{"compound": "NbRhNi4", "space_group": "F-43m", "system": "neutral Ni vacancy, 24-atom cell", "method": "GGA-PBEsol", "density of states within about 0.4 eV of the Fermi energy [states/eV per atom]": 1.279}
{"compound": "Nb3B4", "space_group": "C2/m", "system": "Na-on-Nb substitution (12-fold site), substitution level 1/15", "method": "HSE06 hybrid DFT", "substitution energy [eV]": 3.46}